Simulation summary

| Crystal | Space group | Method | Result |
|---|---|---|---|
| Y5AlGe5 | #63 | DFT-r2SCAN | main component Vzz of the EFG tensor at Al -2.33 ×10²¹ V/m²; Al quadrupolar asymmetry parameter ηQ 0.25; magnitude of e²qQ/h at the Al site 8.25 MHz; highest-frequency Al NQR line 2.44 MHz |
| La2YAg6 | P6/mmm | DFT-r2SCAN | volume-normalized absorption cross section of a small nanosphere in water (400–700 nm) 34 μm²/μm³; volume-normalized absorption cross section of a small nanosphere in water (700–1350 nm) 3.9 μm²/μm³ |
| NiPt2Ag | #160 | DFT-r2SCAN | distance between the nearest nickel and platinum atoms 2.59 angstrom; NN Ag–Ag separation 2.76 angstrom |
| CsTcH2F8 | P-1 | DFT-r2SCAN | n(F 2p) per atom summed over filled states 5.5; occupied F 2p band center relative to the valence band maximum -3.89 eV |